First-principles data

Cs2KOsO6 [No. 113] by DFT-HSE06 -> theoretical band gap 2.70 eV
LiFe2(PO4)3 [No. 148] by r2SCAN+U -> volume 12.0 Å³/atom
Al2WN4 [No. 65] by DFT-r2SCAN -> theoretical band gap 0.00 eV
Fe16Ti7O32 [No. 81] by r2SCAN+U -> density 4.63 g/cm³, energy above competing phases 66 meV/atom
Rh2Pd3Bi4 [No. 11] by r2SCAN+rVV10 -> volume 20.5 Å³/atom
VCu2Bi [P-3] by r2SCAN+rVV10 -> largest atomic moment 1.44 μB, magnetisation 0.00 T, size of the spin polarisation at Fermi level 0.00 %
Fe9Sn [No. 12] by DFT-r2SCAN -> net moment 2.33 μB/atom
BaHgGe2O6 [P42/n] by DFT-r2SCAN -> net moment 0.00 μB/atom